Computed values

formula, space group, system, method, remark, result
CaF2-type CoSi2, -, Si monovacancy (VSi), GGA-PBEsol, not checked against measurements, "V_rel -5.1 Å³; dE_f/dε for biaxial strain in the (001) plane, tension positive 48 meV/%; strain derivative of the defect formation energy under uniaxial tension along [100] 15 meV/%"
amorphous In-Ga-Zn-O (In:Ga:Zn = 4:1:1), -, "In atom (bonded to 5 O at 2.05 to 2.23 Å), non-defective cell, melt-quench realization 3", r2SCAN with semicore states, "such values missed their lab check, which had only other elements; a learned potential made the glass; the sign means little, as η is near 1", ¹¹⁵In nuclear quadrupole coupling constant (C_Q) 234 MHz
amorphous SiO2 with 4.1 OH per nm², -, "reaction Ru(tmm)(CO)3 → Ru(tmm)(CO)2* + CO (Ru(tmm)(CO)3 = tricarbonyl(trimethylenemethane)ruthenium) at a full inhibitor layer of trimethoxy(propyl)silane (bound by Si(nPr)(OMe)3 + H* → SiC5H13O2* + CH4O; 2.8 per nm²), 1.45 nm² cell", r2SCAN+rVV10, "not checked against measurements; a structure isn't fully relaxed; from a constrained structure, not a true saddle; one patch of a glass that a learned potential made; the slab has a lower form", "transition-state energy referenced to the reactants at infinite separation 6.07 eV; activation barrier from the adsorbed state 6.52 eV; transition-state energy difference between the inhibited and uninhibited surfaces (inhibited − uninhibited, each at its best site) 5.04 eV"
isolated neutral Be–Cr atom pair, -, "lowest electronic state found, relative to the separated-atom limit", scalar-relativistic ωB97M-V, not checked against measurements, interaction energy at a separation of 0.07 Å 12038.7 eV; interaction energy at a separation of 0.1 Å 7094.2 eV; interaction energy at a separation of 0.125 Å 4986.7 eV; interaction energy at a separation of 0.15 Å 3682.4 eV; interaction energy at a separation of 0.2 Å 2178.0 eV; interaction energy at a separation of 0.25 Å 1366.9 eV
otherwise H-covered Si(001)-2×1 with rebonded SB steps, -, "reaction SiH3Cl(g) → SiH3* + Cl* (dissociative adsorption) at the two atoms of the upper terrace's last dimer (bare Si and bare Si), 4.73 nm² cell", transition-state theory on HSE06-D3(BJ)//r2SCAN+rVV10, r2SCAN+rVV10 missed its lab check on barriers, "base-10 logarithm of the rate constant (s⁻¹) at 800 °C, with the adsorbed state as the initial state 11.0; base-10 logarithm of the rate constant (s⁻¹) at 1000 °C, with the adsorbed state as the initial state 11.0"
elementary step CCHCHCHC(C)CC* + * → CCHCHCHCC* + C2* on Mo(321), -, -, harmonic transition-state theory on optB88-vdW//rev-vdW-DF2, the same calculation in rev-vdW-DF2 missed its lab check on barriers, "log₁₀ of the forward rate constant kf (s⁻¹) at 200 °C 9.8; log₁₀ of the forward rate constant kf (s⁻¹) at 300 °C 10.4; log₁₀ of the forward rate constant kf (s⁻¹) at 400 °C 10.8; log10 of the site-normalized backward rate constant in s⁻¹ at unit coverages, 300 °C 2.9"
"surface reaction SiClCH2CHCH2(a) → CH2CHCH2(a) + SiCl(a) over Ni-terminated Ni2Si(100) (δ phase, axes b < a < c)", -, -, harmonic transition-state theory on RPBE//rev-vdW-DF2, the surface itself rearranges, "log₁₀ of the forward rate constant kf (s⁻¹) at 200 °C 6.7; log₁₀ of the forward rate constant kf (s⁻¹) at 300 °C 7.9; log₁₀ of the forward rate constant kf (s⁻¹) at 400 °C 8.7; log10 of the site-normalized backward rate constant in s⁻¹ at unit coverages, 300 °C 5.0"
"m-HfO2 (010) slab in vacuum (P21/c, 8 cation layers)", -, clean slab, r2SCAN+rVV10, not checked against measurements, mid-film cation–anion polar displacement (in-plane magnitude) 0.032 Å; unsigned cation–anion polar displacement along the film normal at mid-thickness 0.000 Å
4H-SiC, P63mc, "F on C's site next to interstitial F, 4H polytype, charge 0, on the C site with 4 Si at 1.89 Å, atom: Si with 1 F at 1.74 Å and 3 C at 1.83 to 1.85 Å, 1.7 Å from the defect", r2SCAN ΔSCF, such values missed their lab check; the frozen core may make Si's shifts 10 to 20% too large, initial-state Si 2p binding-energy shift with respect to the corresponding site in the pristine crystal 0.81 eV
free-standing GaSe monolayer with Te at the Se site, -, -, r2SCAN+rVV10, "a lower bound, as the guest's own compounds aren't counted; not checked against measurements", "formation energy of the neutral defect (Ga-rich, Te from solid Te) -0.62 eV; formation energy of the neutral defect (Se-rich, Te from solid Te) 0.64 eV"
"thermally driven atomic layer deposition of TiSi2 on TiSi2(111) (C54 phase, Si termination) with the TiBr4 half-cycle followed by the Si2H6 half-cycle", -, "doses: 10 Pa for 2 s then 100 Pa for 10 s, with 5 s purges", a mean-field microkinetic model on RPBE//rev-vdW-DF2 (worse than guessing on published processes), "this model missed its lab check; some by-products' volatility is assumed; saturation is unsure, as dense layers rebuild the surface; no growth of TiSi2; that may be false, as this functional puts deposition too far uphill", "net GPC (Si, 400 °C) 0.00 atoms/nm²; net GPC (Ti, 400 °C) 0.00 atoms/nm²"
"AlN (wurtzite), Zn content 8.33% and Zr content 8.33% of cation sites", -, "(0001) film, +3% biaxial strain, one Al40Zn4Zr4N48 SQS", r2SCAN+rVV10, -, CN_eff(Al) 4.0; average bond length of Al 1.921 Å; CN_eff(Zn) 4.0; average bond length of Zn 2.071 Å; CN_eff(Zr) 4.1; average bond length of Zr 2.084 Å
clean Rh(111) surface, -, "F atom (in F5Mo; bonded to Mo, and to Rh of the surface; F-Mo 1.94 Å, F-surface Rh 2.27 Å; one of 2 alike) of the adsorbed product of the step MoF6 → MoF5* + F*, surface coverage 1.01 nm⁻²", r2SCAN on r2SCAN+rVV10 geometries, the product may have lower forms, "Bader effective charge of fluorine in the ground state -0.62 e; Bader charge on F in the core-hole state, including the charge of the hole -0.02 e; Bader electrons gained by the adsorbate upon core-hole creation (overestimates the charge transfer) 0.67"
Cu2O(100) with 5.6 bridging OH per nm² (a model of copper's native oxide), -, "MoCl5 adsorbed on a full inhibitor layer of acetic acid (bound by AcOH + OH* → C2H3O2* + H2O; 5.6 per nm²), less one molecule per cell,, 1.43 nm² cell", r2SCAN+rVV10, -, "nearest-neighbor distance from the molecule's Cl to surface Cu 2.38 Å; d_min(Mo_molecule–O_inhibitor) 2.12 Å; z(Mo, precursor) − z(top heavy atom, undisturbed layer) -0.4 Å; q_Bader of the adsorbed molecule -0.95 e"
"amorphous Si3N4, surface groups: 4.3 NH2/nm² + 4.3 NH/nm²", -, "HfCl4 adsorbed on a full inhibitor layer of acetylacetone (enol) (bound by Hacac + NH2* → C5H7O2* + NH3; 3.4 per nm²), less one molecule per cell,, A = 1.16 nm² per cell", transition-state theory on optB88-vdW//r2SCAN+rVV10, not checked against measurements; one patch of a glass that a learned potential made; the slab has a lower form; with estimated vibrations, activation energy for molecular desorption from the Arrhenius equation at 250 °C 1.56 eV; common logarithm of k_des in s⁻¹ for the molecularly adsorbed species leaving intact at 150 °C 0.2; common logarithm of k_des in s⁻¹ for the molecularly adsorbed species leaving intact at 250 °C 3.8; common logarithm of k_des in s⁻¹ for the molecularly adsorbed species leaving intact at 350 °C 6.2
gaseous SiH3(OtBu), -, name: (tert-butoxy)silane, binary-encounter-Bethe (BEB) theory on Hartree-Fock orbitals with an ωB97M-V threshold, not checked against measurements, total electron-impact ionization cross section at 12 eV 0.209 Å²; total electron-impact ionization cross section at 15 eV 1.25 Å²; total electron-impact ionization cross section at 20 eV 4.60 Å²; total electron-impact ionization cross section at 30 eV 9.92 Å²; total electron-impact ionization cross section at 50 eV 14.5 Å²; total electron-impact ionization cross section at 70 eV 15.5 Å²